First-principles data

## Ru1 Se2 Y3 (space group Immm, No. 71)
r2SCAN meta-GGA results
theoretical density: 6.04 g/cm3
signed distance to the hull of all other phases (positive above): 92 meV/atom
cohesive energy per atom: 5.35 eV/atom
density of states at the Fermi level: 0.55 per eV per atom

## Ag4 Al4 Ba1 (space group I422, No. 97)
r2SCAN meta-GGA results
theoretical density: 5.76 g/cm3
signed distance to the hull of all other phases (positive above): 13 meV/atom
cohesive energy per atom: 3.30 eV/atom
density of states at the Fermi level: 0.13 per eV per atom

## ScW2N4 (space group Pmma), no spin
r2SCAN meta-GGA results
theoretical density: 9.89 g/cm3
cohesive energy per atom: 6.61 eV/atom
density of states at the Fermi level: 0.307 per eV per atom

## Na1 S4 Sc3 (space group R3̄m, No. 166)
DFT (PBEsol) results
theoretical density: 3.25 g/cm3
signed distance to the hull of all other phases (positive above): 6 meV/atom
density of states at the Fermi level: 0.39 per eV per atom

## Ca1 Sb1 Zr1 (space group I4/mmm, No. 139)
r2SCAN meta-GGA results
theoretical density: 5.21 g/cm3
signed distance to the hull of all other phases (positive above): 68 meV/atom
cohesive energy per atom: 4.30 eV/atom
density of states at the Fermi level: 0.77 per eV per atom

## Lu2 O7 Pb4 (space group I4, No. 79), treated as non-magnetic
r2SCAN meta-GGA results
theoretical density: 8.48 g/cm3
cohesive energy per atom: 5.26 eV/atom

## F4 H1 P1 (space group Cmcm, No. 63)
r2SCAN+rVV10 results
theoretical density: 2.53 g/cm3
signed distance to the hull of all other phases (positive above): 22 meV/atom
cohesive energy per atom: 3.86 eV/atom

## Al4GeO8 (space group P21)
r2SCAN meta-GGA results
theoretical density: 3.53 g/cm3
signed distance to the hull of all other phases (positive above): 36 meV/atom
cohesive energy per atom: 6.09 eV/atom
observed: Al4GeO8 (phase not stated): density = 3.63 g/cm³

## Al2 B1 Ga1 O6 (space group Pnma, No. 62)
r2SCAN meta-GGA results
theoretical density: 4.47 g/cm3
signed distance to the hull of all other phases (positive above): 13 meV/atom
cohesive energy per atom: 6.15 eV/atom

## HgS (space group C2/c)
r2SCAN+rVV10 results
theoretical density: 7.94 g/cm3
signed distance to the hull of all other phases (positive above): 28 meV/atom
cohesive energy per atom: 2.12 eV/atom
observed: HgS (cinnabar, P3121): density = 8.12 g/cm³ (293 K); HgS (phase not stated): cohesive energy = 2.04 eV per atom (298 K)

## Be5 Ni2 (space group P6/mmm, No. 191)
r2SCAN meta-GGA results
theoretical density: 4.58 g/cm3
cohesive energy per atom: 4.24 eV/atom
density of states at the Fermi level: 0.426 per eV per atom

## F6 K2 Mn1 (space group P6₃mc, No. 186)
r2SCAN+U results
theoretical density: 3.18 g/cm3
signed distance to the hull of all other phases (positive above): -62 meV/atom
observed: density = 2.93 g/cm³ (hexagonal, pycnometry)

## Ni1 Sc1 Zn1 (space group Cmcm, No. 63)
r2SCAN meta-GGA results
theoretical density: 6.13 g/cm3
signed distance to the hull of all other phases (positive above): -15 meV/atom
cohesive energy per atom: 3.86 eV/atom
density of states at the Fermi level: 0.57 per eV per atom

## Ag1 Br5 Ge2 (space group C2/m, No. 12)
r2SCAN+rVV10 results
theoretical density: 4.74 g/cm3
signed distance to the hull of all other phases (positive above): 17 meV/atom
cohesive energy per atom: 2.83 eV/atom

## B2 S3 Si1 (space group R3̄m, No. 166)
r2SCAN meta-GGA results
theoretical density: 1.87 g/cm3
signed distance to the hull of all other phases (positive above): 35 meV/atom
cohesive energy per atom: 4.86 eV/atom

## D024 ZrPt3 (space group P63/mmc)
r2SCAN+rVV10 results
theoretical density: 17.43 g/cm3
signed distance to the hull of all other phases (positive above): -145 meV/atom
cohesive energy per atom: 7.20 eV/atom
density of states at the Fermi level: 0.106 per eV per atom

## Rh3AlBi2 (space group P-62m)
rev-vdW-DF2 results
theoretical density: 10.29 g/cm3
signed distance to the hull of all other phases (positive above): 327 meV/atom
density of states at the Fermi level: 0.45 per eV per atom

## Bi1 Hf1 (space group P2₁3, No. 198)
r2SCAN meta-GGA results
theoretical density: 13.48 g/cm3
signed distance to the hull of all other phases (positive above): 23 meV/atom
cohesive energy per atom: 4.55 eV/atom
density of states at the Fermi level: 0.42 per eV per atom

## Fe1 N2 Ti1 (space group R3̄m, No. 166)
r2SCAN meta-GGA results
theoretical density: 5.76 g/cm3
signed distance to the hull of all other phases (positive above): 61 meV/atom
cohesive energy per atom: 5.73 eV/atom
density of states at the Fermi level: 0.28 per eV per atom

## Ba1 S8 (space group P2/c, No. 13)
r2SCAN meta-GGA results
theoretical density: 2.59 g/cm3
signed distance to the hull of all other phases (positive above): 43 meV/atom
cohesive energy per atom: 3.38 eV/atom

## N1 O5 Sc6 (space group P3̄m1, No. 164)
DFT (PBEsol) results
theoretical density: 4.66 g/cm3
signed distance to the hull of all other phases (positive above): 17 meV/atom
density of states at the Fermi level: 0.36 per eV per atom

## NaCaFe6Ti7TaO24 (space group R3)
r2SCAN+U results
theoretical density: 5.12 g/cm3
signed distance to the hull of all other phases (positive above): 34 meV/atom

## Cs1 Te3 Ti3 (space group P6₃/m, No. 176)
r2SCAN+rVV10 results
theoretical density: 5.07 g/cm3
signed distance to the hull of all other phases (positive above): -25 meV/atom
cohesive energy per atom: 4.23 eV/atom
density of states at the Fermi level: 0.30 per eV per atom

## wurtzite LaN (space group P6₃mc, No. 186)
r2SCAN meta-GGA results
theoretical density: 5.79 g/cm3
signed distance to the hull of all other phases (positive above): 26 meV/atom
cohesive energy per atom: 5.86 eV/atom
observed: LaN (Fm-3m): cohesive energy = 6.26 eV per atom; LaN (cubic, Fm-3m): density = 6.73 g/cm³ (298 K)

## C4 Ru1 Sc3 (space group Immm, No. 71)
r2SCAN meta-GGA results
theoretical density: 5.13 g/cm3
signed distance to the hull of all other phases (positive above): -93 meV/atom
cohesive energy per atom: 6.69 eV/atom
density of states at the Fermi level: 0.33 per eV per atom

## Cs2 O1 (space group P4₂/mnm, No. 136)
r2SCAN meta-GGA results
theoretical density: 4.42 g/cm3
signed distance to the hull of all other phases (positive above): 83 meV/atom
cohesive energy per atom: 2.43 eV/atom
observed: Cs2 O1 (R-3m): cohesive energy = 2.58 eV per atom (heats of formation); Cs2 O1 (anti-CdCl2 type, R-3m): density = 4.71 g/cm³ (powder, calculated from measured lattice constants, X-ray density)

## As6 K1 Rb1 Si6 (space group Cm, No. 8)
r2SCAN+rVV10 results
theoretical density: 3.39 g/cm3
signed distance to the hull of all other phases (positive above): 24 meV/atom
cohesive energy per atom: 3.81 eV/atom

## CsKZn2As2 (space group P-3m1)
r2SCAN+rVV10 results
theoretical density: 4.50 g/cm3
signed distance to the hull of all other phases (positive above): 2 meV/atom
cohesive energy per atom: 2.45 eV/atom

## In1 Nb2 Zr2 (space group P4/nmm, No. 129)
r2SCAN meta-GGA results
theoretical density: 7.71 g/cm3
cohesive energy per atom: 5.47 eV/atom
density of states at the Fermi level: 0.898 per eV per atom

## Cd1 Cs3 Ga1 O4 (space group P2₁2₁2₁, No. 19)
r2SCAN meta-GGA results
theoretical density: 5.30 g/cm3
signed distance to the hull of all other phases (positive above): -21 meV/atom
cohesive energy per atom: 3.55 eV/atom

## W2Si3As3S4 (space group P312)
r2SCAN+D4 results
theoretical density: 5.22 g/cm3
signed distance to the hull of all other phases (positive above): 24 meV/atom

## CaMg2Sb2 (space group Fdd2)
r2SCAN+rVV10 results
theoretical density: 3.67 g/cm3
signed distance to the hull of all other phases (positive above): 157 meV/atom
cohesive energy per atom: 3.01 eV/atom
observed: CaMg2Sb2 (Al2CaSi2 type, P-3m1): density = 3.95 g/cm³ (direct density measurement)